{"formula": "SiH3N(CH3)2 adsorbed on F-precovered (14.8 nm⁻²) Si-terminated Mo3Si(110)", "case": "1.35 nm² cell", "xc": "rev-vdW-DF2", "remark": "this method missed its lab check on clean surfaces; the surface itself rearranges; the layer rearranges into a lower form than its reference; an adsorbed state may be short-lived; it may split as it lands; may include a further rebuilding of the surface", "E_ads (negative if bound) [eV]": -0.61}
{"formula": "H in-diffusion at the N-terminated ε-TaN(10-11) surface", "case": "the most weakly bound atom of an adsorbed layer of 9.5 H atoms/nm² (8 per cell), with the others left on the surface, from its most stable site up to 2.15 Å deep to that 2.15 to 4.3 Å deep", "xc": "RPBE on rescaled rev-vdW-DF2 geometries", "remark": "not checked against measurements; not the effective barrier, as the route passes a lower minimum that would trap the atom", "ETS − EIS without zero-point energy [eV]": 2.05}
{"formula": "ZrSi2", "sg": "Cmcm", "case": "Sn on Zr's site", "xc": "r²SCAN", "remark": "not checked against measurements", "solution energy of Sn relative to bulk Sn and bulk Zr [eV]": 5.22}
{"formula": "intermetallic Ni2Al3", "sg": "P-3m1, trigonal", "case": "freestanding 1.06-nm-diameter nanowire oriented along the [0001] direction, 32 atoms per repeat, as Al19Ni13, 300 K, current along the wire", "xc": "PBEsol on rescaled r2SCAN geometries", "remark": "not checked against measurements", "ballistic electrical conductance for a chemical potential shift of -0.2 eV [G₀]": 7.96, "ballistic electrical conductance for a chemical potential shift of -0.1 eV [G₀]": 7.20, "ballistic electrical conductance for a chemical potential shift of +0.1 eV [G₀]": 7.79, "ballistic electrical conductance for a chemical potential shift of +0.2 eV [G₀]": 5.89}
{"formula": "magnesium oxide (MgO)", "case": "Mn incorporated on the Mg sublattice, charge +2, spin 3/2, about Oh symmetry, nucleus: Mn with 6 O at 1.93 Å, part of the defect and with the most spin", "xc": "HSE", "remark": "not checked against measurements", "⁵⁵Mn quadrupole coupling constant CQ [MHz]": 0.00}
{"formula": "amorphous oxide with a metal composition of In:Ga:Zn = 3:2:1", "case": "Zn atom (bonded to 4 O at 1.94 to 2.02 Å), defect-free, quenched sample 7", "xc": "LAK on r2SCAN geometries", "remark": "such values missed their lab check; a learned potential made the glass", "C_Q (e²qQ/h) of ⁶⁷Zn [MHz]": 13.6}
{"formula": "θ-alumina", "sg": "C2/m, monoclinic", "case": "F incorporated on the O sublattice next to Mg incorporated on the Al sublattice, charge +1, spin 1/2, on the O site with 3 Al at a mean 1.83 Å and the Al site with 6 O at a mean 1.93 Å, about C1 symmetry, nucleus: O with 2 Al at 1.73 Å and 1 Mg at 1.93 Å, 2.82 Å from the atom with the most spin", "xc": "PBEsol on HSE06 geometries", "remark": "HSE06, which gave the structure, may spread the hole too far", "isotropic part of the ¹⁷O hyperfine tensor [MHz]": -2.95, "electron–nuclear dipolar coupling constant T for ¹⁷O (A∥ = A_iso + 2T) [MHz]": -8.22, "CQ(¹⁷O) [MHz]": 2.33, "net spin within the atom's Voronoi cell [electrons]": 0.052}
{"formula": "Pbcn-phase HfO2 with Sc and W substituting 6.25% and 3.12% of the cations, respectively", "case": "stress-free, one quasi-random Hf29Sc2WO64 cell", "xc": "GGA-PBEsol", "remark": "not checked against measurements", "total energy difference with respect to the polar Pca2_1 polymorph [meV per formula unit]": 50.2}
{"formula": "Cu(P(CH3)3)Cp adsorbed on Al-terminated θ-CuAl2(001) precovered with 15.9 Al per nm²", "case": "1.83 nm² cell", "xc": "optB88-vdW//rev-vdW-DF2", "remark": "the same calculation in rev-vdW-DF2 missed its lab check on clean surfaces", "formation energy (against Cu(P(CH3)3)Cp(g)) [eV]": -2.09, "E_ads − E_ads(clean surface), positive if weaker [eV]": -0.16}
{"formula": "gas-phase reaction e + WHCl5 → WCl5 + H⁺ + 2e", "xc": "CCSD(T)//ωB97X-D3(BJ)", "remark": "not checked against measurements", "minimum energy thermochemically required for the reaction at 0 K [eV]": 14.96}
{"formula": "Al(acac)(CH3)2(ads) → Al(CH3)2(ads) + acac(ads) on Co(0001)", "case": "acac: acetylacetonate", "xc": "rev-vdW-DF2", "remark": "this method puts whole depositions too far uphill", "reaction energy relative to isolated adsorbed species, without coadsorbate interactions [eV]": 0.70}
{"formula": "magnesium-doped HfO2, antipolar orthorhombic phase (Pbca), 6.25% of cation sites doped, 3.12% of oxygen sites vacant as compensation", "case": "clamped to the polar phase's (111) plane at -2% biaxial strain, in its own lowest orientation, one quasi-random Hf30Mg2O62 cell", "xc": "r²SCAN", "remark": "not checked against measurements", "theoretical energy gap (counting any defect levels) [eV]": 4.54}
{"formula": "organosilicate glass (SiCOH) with one methyl group to each Si (modelled as Si22C22O33H66)", "case": "reaction Si-CH3 + CH3OH → Si-OCH3 + CH4 of one molecule with one Si-CH3 bond, at one 1.84 Å bond picked as typical, with the attacked Si bonded to 3 O and 1 C, and the leaving C to 3 H and 1 Si at angles of 110°, 111° and 112° to the bond", "xc": "PBE0-D3(BJ) on r2SCAN+rVV10 geometries", "remark": "the glass is a bond-switching model", "theoretical Γ-point band gap of the cell before the molecule is introduced [eV]": 7.66, "theoretical cell bandgap at the Γ point with the molecule adjacent, prior to reaction [eV]": 7.51, "theoretical E_LUMO − E_HOMO at Γ for the TS cell [eV]": 6.97, "theoretical Γ-point band gap of the product supercell [eV]": 7.69}
{"formula": "monoclinic HfO2", "sg": "P21/c", "case": "Sc on Hf's site next to a vacancy of O, charge 0, spin 1/2, on the O site with 3 Hf at a mean 2.08 Å, about C1 symmetry, nucleus: Hf with 7 O at 2.05 to 2.25 Å, 3.38 Å from the atom with the most spin", "xc": "DD-PBE0 on HSE06 geometries", "net spin within the atom's Voronoi cell [electrons]": 0.005}
{"formula": "reaction AlH3(N(CH3)3)* → AlH2(N(CH3)3)* + H* on Al/Ir-terminated IrAl(110) precovered with 2.9 CH2CHCH2 per nm²", "case": "1.02 nm² cell", "xc": "RPBE//rev-vdW-DF2", "remark": "only an estimate, as no saddle converged", "transition-state energy referenced to the vapor-phase reactant [eV]": -1.09, "change in transition-state energy from the clean surface, with both energies relative to the gas [eV]": 1.51}
{"formula": "an extra Co atom in amorphous La2Hf2O7", "case": "charge +3, mean over cells' lowest sites", "xc": "r²SCAN", "remark": "a learned potential made the glass", "net Bader charge of Co [e]": 1.52, "net magnetic moment (spin) [μB]": 4}
{"formula": "HZO (HfZrO4)", "sg": "Pc, monoclinic", "case": "N incorporated on the O sublattice next to W incorporated on the Hf sublattice, polar orthorhombic phase, Hf and Zr in alternate (001) planes, charge -1, spin 1, on the O site with 2 Hf and 2 Zr at a mean 2.19 Å, about C1 symmetry, nucleus: Zr with 7 O at 2.04 to 2.25 Å, 3.44 Å from the atom with the most spin", "xc": "HSE", "remark": "hardly checked against measurements for such a metal; the isotropic part is numerically unsure by about 3 MHz; the isotropic part lacks core polarization", "A(⁹¹Zr) principal value (smallest in magnitude) [MHz]": -5.59, "⁹¹Zr hyperfine interaction tensor eigenvalue of second-largest magnitude [MHz]": -6.14, "largest-magnitude principal value of the ⁹¹Zr hyperfine tensor [MHz]": -6.75}
{"formula": "cubic diamond (carbon)", "case": "substitutional S atom next to H in an interstitial position, net spin 0 μB at charge +1 and 1 μB at charge 0", "xc": "r2SCAN + one-dimensional multiphonon theory with HSE06 coupling", "remark": "the carrier changes its orbital on the way; from an extrapolated curve; other routes probably dominate; such values missed their lab check badly, and real capture can be far faster", "direct MPE electron capture cross section at 300 K (initial charge +1) [cm²]": 6.1e-16}
{"formula": "4H-SiC(11-20) slab with H atoms on the remaining surface sites", "case": "band of the Si-H stretch of SiH bonded to three C (the lower in wavenumber of 2 such; one mode per cell) beside the reacting site before the step SiH4(g) → SiH3* + H* (at two bonded surface atoms (bare Si and bare C)), 1.1 nm² cell", "xc": "rev-vdW-DF2", "mean bond distance of the stretching bonds [Å]": 1.505}
{"formula": "the gas-phase protolysis SnCl4 + (CH3)2NNH2 → Sn(CH3N(CH3)NH)Cl3 + HCl", "xc": "ωB97X-D3(BJ)", "d(Sn–N) of the new bond in the first product [Å]": 1.98, "Mayer bond order of the new Sn-N bond in the first product": 1.04, "Hirshfeld charge q(Sn) in the first product [e]": 0.59, "r(H–Cl) for the bond formed in the second product [Å]": 1.28, "MBO(H–Cl) for the new bond in the second product": 0.99}
{"formula": "the aqueous cleavage of the Si-H bond of Si-H on the dimer of a nine-atom cage cut from Si(100) and capped with H (a cluster model of silicon) by acid hydrolysis with H3O⁺", "case": "3 further explicit waters, etchant at 1 mol/L, direct path with no adduct", "xc": "ωB97M-V/SMD//B3LYP-D4", "remark": "this method missed its lab check; the change with temperature is unreliable; probably too high, as the hydronium must stay beside the bond", "Gibbs energy of activation at 80 °C taken as the largest increase from the reactants or any preceding minimum [kJ mol⁻¹]": 186.0, "base-10 logarithm of the per-bond Eyring rate in s⁻¹ at 80 °C and an etchant concentration of 1 mol L⁻¹": -14.6, "Gibbs energy of activation at 160 °C taken as the largest increase from the reactants or any preceding minimum [kJ mol⁻¹]": 201.4, "base-10 logarithm of the per-bond Eyring rate in s⁻¹ at 160 °C and an etchant concentration of 1 mol L⁻¹": -11.3}
{"formula": "amorphous In2O3", "case": "O atom (bonded to 4 In; 3.84 Å from the defect) at interstitial H (charge -1; as a hydroxyl; nearest metals In at 2.5 Å, In at 2.6 Å, In at 2.8 Å, In at 2.9 Å and In at 3.0 Å)", "xc": "r²SCAN", "remark": "not checked against measurements; a learned potential made the glass; it may ionize in a larger cell; metals trap two of the electrons, and in HSE06 such forms are almost never as stable as charge +1; includes a lasting rearrangement of the glass; without the cell's charged background, about 0.2 eV higher per unit of positive charge; with the core hole its sign may differ", "initial-state O 1s core-level binding energy shift relative to the O average in the defect-free film [eV]": 0.22, "initial-state chemical shift of the O 1s XPS binding energy from the same atom's defect-free value [eV]": -0.03}
{"formula": "gallium substituting for hafnium near the interface of amorphous HfO2 on amorphous InGaZn4O7", "case": "1.2 Å into the amorphous HfO2 from interface 2, at a site bonded to 6 O", "xc": "HSE", "remark": "one site in one model; a metastable level; not converged with the cell's size; this method missed its lab check", "ε(0/-1) − E_VBM, a-InGaZn4O7 [eV]": 1.01, "CTL (0/-1) depth below the a-InGaZn4O7 CBM [eV]": 1.46, "ε(0/-1) − E_VBM, a-HfO2 [eV]": 1.00, "CTL (0/-1) depth below the a-HfO2 CBM [eV]": 4.56}
{"formula": "(101) surface of α-cristobalite SiO2 with 4.9 Q³ silanols/nm²", "case": "band of the O-H stretch of weakly hydrogen-bonded OH bonded to Si (4 modes per cell) at the reacting site before the step O-MoOCl3* + NH3 → O-MoOCl2(NH2)* + HCl (earlier: MoOCl4 binds at O-H and loses Cl as HCl), 1.6 nm² cell", "xc": "rev-vdW-DF2", "mean bond distance of the stretching bonds [Å]": 0.975}
{"formula": "Si0.5Ge0.5(100)-(2×1), with one Cl on each dimer atom", "case": "C atom (in C2H6, which has no bond to the surface; bonded to 3 H and C; one of 2 alike) of reacted InMe3 (split into CH3ClIn (with Cl from the slab, on Si) and C2H6 (with no bond to the surface)), coverage 0.82 per nm²", "xc": "r2SCAN on r2SCAN+rVV10 geometries", "remark": "one random arrangement of the alloy; other products may be lower", "Bader charge on C in the ground state [e]": 0.04, "q_Bader(C) with the core hole (hole charge included) [e]": -1.12, "extra electrons in the adsorbate's Bader volumes with the core hole relative to the ground state (overestimate of charge transfer)": 0.13, "spread of initial-state C 1s binding-energy shifts over like sites (maximum minus minimum) [eV]": 0.20}
{"formula": "Al(CH3CH(CH2)CH3)Cp adsorbed on Al-terminated D023-ZrAl3(110)", "xc": "optB88-vdW//rev-vdW-DF2", "remark": "the same calculation in rev-vdW-DF2 missed its lab check; some starts fell apart, so it may be short-lived", "ΔEf (vs. Al(s), CH4(g), H2(g)) [eV]": 6.88}
{"formula": "germanium (Ge)", "case": "substitutional Ag atom, at the measured lattice, charge -2, spin 1/2, about Cs symmetry, nucleus: Ge with 3 Ge at 2.41 to 2.45 Å and 1 Ag at 2.43 Å, 3.95 Å from the atom with the most spin, mean of 2 alike", "xc": "HSE", "remark": "probably depends on the cell's size; sensitive to the k-mesh; the isotropic part lacks core polarization", "isotropic component of the germanium-73 hyperfine tensor [MHz]": -21.3, "⁷³Ge dipolar hyperfine constant T (A∥ = a_iso + 2T) [MHz]": -2.77}
{"formula": "aluminum nitride (AlN)", "case": "Ca incorporated on the Al sublattice next to Li incorporated on the Al sublattice, in its lowest form at each charge", "xc": "HSE", "remark": "its two charges lie on unlike sites or axes; not checked against measurements", "(-2/0) transition level above the valence band [eV]": 1.67, "pressure coefficient of the energy separation from the VBM up to the (0/-2) level [meV/GPa]": 4, "pressure derivative of the (0/-2) level depth below the conduction-band minimum [meV/GPa]": 39}
{"formula": "dissociation of adsorbed CH3CH(CH3)OH into CH3C(CH3)OH* and H* on Ir(111) bearing 1.9 hexafluoroacetylacetonate per nm²", "case": "1.61 nm² cell, hfac: hexafluoroacetylacetonate", "xc": "harmonic transition-state theory on rev-vdW-DF2", "remark": "this method missed its lab check on clean surfaces' barriers; the barrier may be too low, as DFT didn't follow the whole path; may be too fast, as any rise to the separated fragments isn't counted", "log10 of the forward rate constant in s⁻¹ at 200 °C": 9.2, "log10 of the forward rate constant in s⁻¹ at 300 °C": 10.1, "log10 of the forward rate constant in s⁻¹ at 400 °C": 10.6}
{"formula": "Br loss from MoBr4* to give MoBr3* and Br* on the Si-terminated (10-11) facet of hexagonal-phase MoSi2", "xc": "RPBE//rev-vdW-DF2", "remark": "this method puts whole depositions too far uphill; the surface itself rearranges", "reaction energy relative to isolated adsorbed species, without coadsorbate interactions [eV]": -0.56}
{"formula": "single Sb atom on freestanding monolayer 1H-MoTe2 with a V_Mo defect", "xc": "r2SCAN+rVV10", "remark": "this method missed its lab check", "E_sheet + E_free atom − E_sheet+atom at the most stable site [eV]": 3.16, "transition-state energy for penetration relative to the free atom [eV]": -1.06, "most favourable site energy per Sb atom relative to bulk Sb [eV]": -0.37, "transition-state energy for passing through the sheet, relative to bulk Sb [eV]": 1.73, "lowest-energy-site energy with respect to an adatom on the pristine monolayer [eV]": -2.76, "energy change from an adatom on the pristine sheet to the transition state for crossing the sheet [eV]": -0.66}
{"formula": "reaction MoO2(acac)2* → MoO2(CH3C(O)CHC(CH2)O)(acac)* + H* on Mo(321) precovered with 7.8 O per nm²", "case": "1.67 nm² cell, acac: acetylacetonate", "xc": "rev-vdW-DF2", "remark": "this method missed its lab check on clean surfaces' barriers; the clean surface was searched harder than the layer; it binds differently on the clean surface", "change in transition-state energy from the clean surface, with both energies relative to the gas [eV]": 3.40}